Task: estimate the DFT (r2SCAN) result for O on P's site next to Si on In's site in zinc-blende InP (F-43m) (charge 0, Cs symmetry, atom: the defect's Si, with 1 O and 3 P as neighbours).
Answer: maximum eigenvalue of the atom's 3×3 on-site Hessian block (all other atoms frozen) 34.2 eV/Å², self-force constant along the middle principal axis with the rest of the lattice frozen 14.0 eV/Å² and lowest eigenvalue of the single-atom Hessian (all other atoms frozen) 10.6 eV/Å²

Task: estimate the DFT (r2SCAN) result for B on Ga's site next to interstitial H in zinc-blende GaAs (F-43m) (charge -1, C3v symmetry, atom: the defect's B, with 1 H and 3 As as neighbours).
Answer: maximum eigenvalue of the atom's 3×3 on-site Hessian block (all other atoms frozen) 23.9 eV/Å², self-force constant along the middle principal axis with the rest of the lattice frozen 11.3 eV/Å² and lowest eigenvalue of the single-atom Hessian (all other atoms frozen) 11.3 eV/Å²

Task: estimate the DFT (r2SCAN) result for the Al-F pair (Al(Sc)–F(O)) in C-type Sc2O3 (charge +1, C1 symmetry, atom: the defect's F, with 3 Sc, 1 Al and 3 O as neighbours).
Answer: maximum eigenvalue of the atom's 3×3 on-site Hessian block (all other atoms frozen) 9.82 eV/Å², self-force constant along the middle principal axis with the rest of the lattice frozen 6.26 eV/Å² and lowest eigenvalue of the single-atom Hessian (all other atoms frozen) 2.69 eV/Å²

Task: estimate the DFT (r2SCAN) result for a N interstitial in AlN (charge +3, Cs symmetry, atom: the defect's N, with 1 N and 1 Al as neighbours).
Answer: maximum eigenvalue of the atom's 3×3 on-site Hessian block (all other atoms frozen) 113.2 eV/Å², self-force constant along the middle principal axis with the rest of the lattice frozen 4.62 eV/Å² and lowest eigenvalue of the single-atom Hessian (all other atoms frozen) 4.12 eV/Å²

Task: estimate the DFT (r2SCAN) result for the B-B pair (B(Si)–B(Si)) in 3C-SiC (#216) (3C polytype, charge -1, Cs symmetry, atom: the defect's B with the longer distance to its nearest C, with 4 C as neighbours).
Answer: maximum eigenvalue of the atom's 3×3 on-site Hessian block (all other atoms frozen) 19.1 eV/Å², self-force constant along the middle principal axis with the rest of the lattice frozen 15.4 eV/Å² and lowest eigenvalue of the single-atom Hessian (all other atoms frozen) 11.7 eV/Å²

Task: estimate the DFT (r2SCAN) result for the C-Ga pair (C(O)–Ga(In)) in cubic In2O3 (charge +2, C1 symmetry, atom: the defect's C, with 2 O and 1 Ga as neighbours).
Answer: maximum eigenvalue of the atom's 3×3 on-site Hessian block (all other atoms frozen) 63.4 eV/Å², self-force constant along the middle principal axis with the rest of the lattice frozen 59.5 eV/Å² and lowest eigenvalue of the single-atom Hessian (all other atoms frozen) 8.92 eV/Å²

Q: What does DFT (r2SCAN) give for the As-C pair (As(Ge)–C(Ge)) in Ge (at the measured lattice, charge -1, C3v symmetry, atom: the defect's C, with 3 Ge as neighbours) (remark: the cell may be too small; may depend on the cell's size and k-points)?
A: The maximum eigenvalue of the atom's 3×3 on-site Hessian block (all other atoms frozen) is 18.3 eV/Å², the self-force constant along the middle principal axis with the rest of the lattice frozen is 18.2 eV/Å² and the lowest eigenvalue of the single-atom Hessian (all other atoms frozen) is 1.54 eV/Å².

Task: estimate the DFT (r2SCAN) result for the F-N pair (F(O)–N(O)) in anatase (TiO2) (charge 0, Cs symmetry, atom: the defect's N, with 3 Ti as neighbours).
Answer: maximum eigenvalue of the atom's 3×3 on-site Hessian block (all other atoms frozen) 29.4 eV/Å², self-force constant along the middle principal axis with the rest of the lattice frozen 18.7 eV/Å² and lowest eigenvalue of the single-atom Hessian (all other atoms frozen) 6.49 eV/Å²

Q: What does DFT (r2SCAN) give for interstitial H next to interstitial H in ZrSiO4 (I41/amd) (charge 0, C2 symmetry, atom: one of the defect's two H, with 1 H and 1 Zr as neighbours)?
A: The maximum eigenvalue of the atom's 3×3 on-site Hessian block (all other atoms frozen) is 37.3 eV/Å², the self-force constant along the middle principal axis with the rest of the lattice frozen is 3.69 eV/Å², the lowest eigenvalue of the single-atom Hessian (all other atoms frozen) is 2.31 eV/Å² and the harmonic zero-point energy difference (H minus D) is 74 meV.

Q: What does DFT (r2SCAN) give for Li on Ga's site next to S on O's site in β-Ga2O3 (C2/m) (charge +2, at a 6-fold site of Ga and a 4-fold site of O, C1 but nearly Cs symmetry, atom: the defect's Li, with 4 O, 1 S and 2 Ga as neighbours)?
A: The maximum eigenvalue of the atom's 3×3 on-site Hessian block (all other atoms frozen) is 10.1 eV/Å², the self-force constant along the middle principal axis with the rest of the lattice frozen is 7.58 eV/Å² and the lowest eigenvalue of the single-atom Hessian (all other atoms frozen) is 5.65 eV/Å².

Task: estimate the DFT (r2SCAN) result for B on Mg's site next to Ga on Mg's site in MgO (Fm-3m) (charge +2, Cs symmetry, atom: the defect's B, with 3 O and 3 Mg as neighbours).
Answer: maximum eigenvalue of the atom's 3×3 on-site Hessian block (all other atoms frozen) 41.3 eV/Å², self-force constant along the middle principal axis with the rest of the lattice frozen 40.8 eV/Å² and lowest eigenvalue of the single-atom Hessian (all other atoms frozen) 17.2 eV/Å²

Task: estimate the DFT (r2SCAN) result for the O-Si pair (O(As)–Si(Al)) in AlAs (charge 0, C3v symmetry, atom: the defect's Si, with 3 As as neighbours).
Answer: maximum eigenvalue of the atom's 3×3 on-site Hessian block (all other atoms frozen) 7.85 eV/Å², self-force constant along the middle principal axis with the rest of the lattice frozen 7.83 eV/Å² and lowest eigenvalue of the single-atom Hessian (all other atoms frozen) 7.52 eV/Å²

Q: What does DFT (r2SCAN) give for the B-Li pair (B(Ga)–Li(Ga)) in GaN (charge -2, C1 symmetry, atom: the defect's B, with 4 N as neighbours) (remark: further local modes may be missing)?
A: The maximum eigenvalue of the atom's 3×3 on-site Hessian block (all other atoms frozen) is 21.0 eV/Å², the self-force constant along the middle principal axis with the rest of the lattice frozen is 13.7 eV/Å² and the lowest eigenvalue of the single-atom Hessian (all other atoms frozen) is 12.7 eV/Å².

Task: estimate the DFT (r2SCAN) result for N on O's site next to Ti on Hf's site in HfO2 (Pca21) (charge +3, at a 3-fold site of O, C1 symmetry, atom: the defect's N, with 2 O, 1 Ti and 1 Hf as neighbours) (remark: the structure may be metastable in r2SCAN).
Answer: maximum eigenvalue of the atom's 3×3 on-site Hessian block (all other atoms frozen) 31.2 eV/Å², self-force constant along the middle principal axis with the rest of the lattice frozen 18.3 eV/Å² and lowest eigenvalue of the single-atom Hessian (all other atoms frozen) 16.9 eV/Å²

Task: estimate the DFT (r2SCAN) result for Si substituting for Al in rhombohedral perovskite LaAlO3 (charge +1, S6 symmetry, atom: the defect's Si, with 6 O as neighbours).
Answer: maximum eigenvalue of the atom's 3×3 on-site Hessian block (all other atoms frozen) 24.5 eV/Å², self-force constant along the middle principal axis with the rest of the lattice frozen 24.4 eV/Å² and lowest eigenvalue of the single-atom Hessian (all other atoms frozen) 24.2 eV/Å²

Q: What does DFT (r2SCAN) give for a N antisite on the O site in sinoite (Si2N2O) (charge 0, Cs symmetry, atom: the defect's N, with 2 Si as neighbours)?
A: The maximum eigenvalue of the atom's 3×3 on-site Hessian block (all other atoms frozen) is 52.6 eV/Å², the self-force constant along the middle principal axis with the rest of the lattice frozen is 8.82 eV/Å² and the lowest eigenvalue of the single-atom Hessian (all other atoms frozen) is 6.32 eV/Å².

Task: estimate the DFT (r2SCAN) result for the Si-Sr pair (Si(La)–Sr(La)) in hexagonal La2O3 (charge 0, C1 but nearly Cs symmetry, atom: the defect's Si, with 4 O as neighbours).
Answer: maximum eigenvalue of the atom's 3×3 on-site Hessian block (all other atoms frozen) 43.0 eV/Å², self-force constant along the middle principal axis with the rest of the lattice frozen 41.8 eV/Å² and lowest eigenvalue of the single-atom Hessian (all other atoms frozen) 35.1 eV/Å²

Q: What does DFT (r2SCAN) give for the La-N pair (La(Hf)–N(O)) in ordered Hf0.5Zr0.5O2 (#7) (polar orthorhombic phase, Hf and Zr in alternate (001) planes, charge +2, at a 4-fold site of O, C1 symmetry, atom: the defect's N, with 2 O, 1 Hf, 1 Zr and 1 La as neighbours)?
A: The maximum eigenvalue of the atom's 3×3 on-site Hessian block (all other atoms frozen) is 31.8 eV/Å², the self-force constant along the middle principal axis with the rest of the lattice frozen is 24.0 eV/Å² and the lowest eigenvalue of the single-atom Hessian (all other atoms frozen) is 15.0 eV/Å².

Task: estimate the DFT (r2SCAN) result for the N-Si pair (N(P)–Si(Ga)) in GaP (charge -1, Cs symmetry, atom: the defect's Si, with 1 N, 2 P and 1 Ga as neighbours).
Answer: maximum eigenvalue of the atom's 3×3 on-site Hessian block (all other atoms frozen) 22.8 eV/Å², self-force constant along the middle principal axis with the rest of the lattice frozen 9.79 eV/Å² and lowest eigenvalue of the single-atom Hessian (all other atoms frozen) 8.73 eV/Å²